First-principles data

When Pd3Au (I4/mmm) (at 8 GPa) is calculated with HSE06, the lowest optical phonon at the zone centre (negative if imaginary) is 129.9 cm⁻¹.

When MgScSi2 (P4/mmm, tetragonal) (on the lattice of MgScGe2) is calculated with HISS, the lowest optical phonon at the zone centre (negative if imaginary) is 135.0 cm⁻¹.

We ran r2SCAN on spinel Mg2SiO4 (-3% uniaxial strain along [111]) and found that its lowest optical phonon at the zone centre (negative if imaginary) is 215.2 cm⁻¹, its mean lattice thermal conductivity at 300 K is 39.47 W/(m K), its lattice thermal conductivity across the c axis at 300 K is 38.76 W/(m K), its lattice thermal conductivity along the c axis at 300 K is 40.89 W/(m K) and its mean lattice thermal conductivity at 300 K with a single isotope of each element is 40.93 W/(m K). As measured, unstrained Mg2SiO4 (forsterite, Pnma) has a thermal conductivity of 5.573 W/(m K) and a thermal conductivity of 5.15 W/(m K) (295 K).

We ran r2SCAN on Cd5STe4 (I-4) and found that its lowest optical phonon at the zone centre (negative if imaginary) is 41.30 cm⁻¹.